DFT results

amorphous SiO2 slab bearing 4.1 OH per square nanometer of surface, band of the rock of CH2 bonded to C and N (mixed with the rock of CH3 bonded to C; one mode per cell) at the reacting site after the step O-H* + (O)2Hf(NEtMe)2* → (O)3Hf(NEtMe)* + HNEtMe (earlier: Hf(NEtMe)4 binds at O-H and loses NEtMe as HNEtMe, then the grafted group loses NEtMe as HNEtMe to another O-H), 1.5 nm² cell
functional: GGA-PBEsol
remark: such values missed their lab check in r2SCAN+rVV10; one small patch, and a learned potential made the glass; the product may have lower forms
band position (harmonic approximation): 758 cm-1